{"formula": "TaNbMo8", "sg": "P4/m", "case": "+1% biaxial strain in the (100) plane", "xc": "OFR2", "DOS near E_F (about ±0.2 eV) [states/eV per atom]": 0.499}
{"formula": "stannite SnHgCu2Se4", "case": "-1.2% biaxial strain in the (001) plane", "xc": "vdW-DF2", "R at 589 nm [%]": 31.33, "real refractive index (589 nm)": 2.880, "imaginary part of the refractive index at 589 nm": 1.312, "real refractive index (193 nm)": 1.851, "imaginary part of the refractive index at 193 nm": 1.954}
{"formula": "Ag3Li2KO6", "sg": "C2/m", "xc": "r2SCAN meta-GGA", "computed lowest direct band-gap energy E_dir [eV]": 0.815}
{"formula": "HgLiSeH", "sg": "R-3m", "xc": "DFT (PBEsol)", "computed energy gap [eV]": 0.8}
{"formula": "SiSe2", "sg": "P21/c", "xc": "r2SCAN+D3(BJ)", "computed lowest direct band-gap energy E_dir [eV]": 2.684}
{"formula": "NiZr2HfSi4", "sg": "Pm", "case": "-0.75% biaxial strain in the (010) plane", "xc": "DFT-LDA", "DOS near E_F (about ±0.2 eV) [states/eV per atom]": 0.538}
{"formula": "MgHg3Se2Te2", "sg": "R3m", "xc": "r2SCAN meta-GGA", "ρ_calc [g/cm³]": 6.784, "mean nearest-neighbour distance [angstrom]": 2.711, "cell length a [angstrom]": 4.485, "unit cell dimension c [angstrom]": 43.81, "mean Mg-site bond distance (CN = 4) [angstrom]": 2.698}
{"formula": "W2O5", "sg": "C2/c", "xc": "r2SCAN meta-GGA", "minimum distance from W to its nearest neighbors [angstrom]": 1.846, "distance from W to its farthest first-shell neighbor [angstrom]": 2.105}
{"formula": "Al2Cu3Co3", "sg": "Amm2", "xc": "PET-OMat-S (machine-learned potential)", "remark": "without LO-TO splitting", "ω_max(Γ) [cm-1]": 327}
{"formula": "Sn6AuCu3", "sg": "R-3m", "xc": "BLYP", "DOS near E_F (about ±0.2 eV) [states/eV per atom]": 0.425}
{"formula": "Cd3Pb3SSe5", "sg": "P3m1", "xc": "HSE12s", "computed energy gap [eV]": 1.5}
{"formula": "MgScZr", "sg": "I4mm", "xc": "DFT (PBEsol)", "E_form [eV atom⁻¹]": 0.0}